HSE06 ΔSCF on r2SCAN geometries run on amorphous InGaZnO4 of low density (5.24 g/cm³), Ga atom (neighbours O at 1.78, 1.86, 1.88 and 1.93 Å; nearest metal Zn at 2.75 Å), defect-free, quenched sample 8 (remark: not checked against measurements; a learned potential made the glass) finished: ΔEB(Ga 2p) with respect to the pristine-film Ga average = -0.09 eV
transition-state theory on r2SCAN+rVV10 run on amorphous HfO₂ network, reaction Hf-O + CH3OH → Hf-OCH3 + H-O of one molecule with one Hf-O bond, one bond chosen as representative, 2.2 Å long, coordination 8 O at the attacked Hf and 3 Hf at the leaving O, angles to the bond at that O 103° and 144° (remark: not checked against measurements; a learned potential made the glass; other bonds change too; includes the molecule's move from another atom, where it may react more easily; the attacked bond doesn't fully break; no tunnelling or back reaction) finished: log10 of the attempt frequency in s⁻¹ at 25 °C, including the zero-point energy factor = 14.7, log10 of the attempt frequency in s⁻¹ at 400 °C, including the zero-point energy factor = 14.1, log10 of the attempt frequency in s⁻¹ at 900 °C, including the zero-point energy factor = 14.0
DFT-r2SCAN run on interstitial H at the coincidence interface of C54 TiSi2(001) with Ta-terminated WC-type TaN(0001), 1 solute atom/1.38 nm², supercell matching 7:19 surface cells, rotation θ = 4.2°, ε(TaN) = -1.2%, -1.8%, with a < b < c (remark: not checked against measurements; an idealized interface, with no sites tried inside the TaN; the host has moments that may be an artifact) finished: lowest segregation energy relative to an interstitial site in bulk TiSi₂ (negative = favored) = -0.68 eV
HSE06-D3(BJ)//r2SCAN+rVV10 run on clean Si(001)-(2×1) apart from the reaction site, reaction SiHCl* → SiCl* + H* (decomposition of an adsorbed fragment; the group's H moves to a surface Si atom that is two bonds from its site) bridging the two atoms of one dimer (Si and Si), A = 2.36 nm² per surface cell (remark: not checked against measurements; the path was followed in a higher electronic state) finished: reaction energy = 0.00 eV